DFT results

TaSnTiSe<sub>6</sub> (space group P3m1, #156), Pb atom occupying a Sn lattice site, 1 in 4 / HSE06+D3(BJ) / ΔE<sub>sub</sub> 1.46 eV
Cu<sub>2</sub>Au<sub>7</sub> (space group P-62m, #189), Zn atom occupying an Au lattice site (12-fold site), 1 in 21 / MACE-MPA-0 (machine-learned potential) / ΔE<sub>sub</sub> -0.51 eV
Hf2TaSnS8 (space group P3m1), Ti substituting for Hf (site 2 of 2), 1 in 8 / rVV10 / ΔE<sub>sub</sub> 0.84 eV
Sn<sub>2</sub>GeSi<sub>3</sub>N<sub>8</sub> (space group C2/m, #12), Sb atom occupying a Si lattice site (6-fold site), 1 in 6 / SG4 / ΔE<sub>sub</sub> 4.08 eV
V<sub>2</sub>Zr<sub>4</sub>C<sub>3</sub>N<sub>3</sub> (space group P3m1, #156), Co atom occupying a vanadium lattice site (next to 6 N), 1 in 6 / DFT-PBEsol / ΔE<sub>sub</sub> 2.51 eV
Ga2S2Te (space group I41md), Sb substituting for Te, 1 in 8 / DFT-PBEsol / ΔE<sub>sub</sub> 1.26 eV
Al<sub>3</sub>GaN<sub>2</sub>Sb<sub>2</sub> (space group Cmm2, #35), Ge atom occupying a Sb lattice site, 1 in 8 / DFT (LDA) (remark: doubtful: it includes the strain energy of another functional's geometry) / ΔE<sub>sub</sub> 0.26 eV
GeAs<sub>2</sub>Te<sub>4</sub> (space group R-3m, #166), Br atom occupying a Te lattice site (6-fold site), 1 in 16 / MACE-MPA-0 (machine-learned potential) (remark: doubtful: it includes the strain energy of another functional's geometry) / ΔE<sub>sub</sub> -0.29 eV
Cu<sub>2</sub>La<sub>2</sub>O<sub>5</sub> (space group P4<sub>2</sub>/m, #84), Ba atom occupying a La lattice site, 1 in 8 / hybrid DFT (HSE06) (remark: doubtful: the cell isn't fully relaxed) / ΔE<sub>sub</sub> 3.06 eV
Ir<sub>3</sub>Zr<sub>5</sub> (space group P6<sub>3</sub>/mcm, #193), Hf atom occupying a Zr lattice site (8-fold site), 1 in 20 / r2SCAN+SOC / ΔE<sub>sub</sub> -0.10 eV
Ru<sub>4</sub>BaSb<sub>12</sub> (space group Im-3, #204), Co atom occupying a Ru lattice site, 1 in 8 / DFT-PBEsol / ΔE<sub>sub</sub> -0.16 eV
Nb<sub>2</sub>Cu<sub>3</sub>O<sub>8</sub> (space group P-1, #2), Ce atom occupying a Nb lattice site, 1 in 4 / DFT-PBEsol (remark: not the ground state; doubtful) / ΔE<sub>sub</sub> -0.26 eV